Calculations on Co3 Pa1 [P6_3/mmc] with r2SCAN yield a modulus of elasticity in shear of 71 GPa and an E-modulus of 186 GPa.
Calculations on Ba5 Mg2 O16 Si4 Sr1 [P2/c] with r2SCAN yield a net magnetic moment μ of 0.00 μB per atom.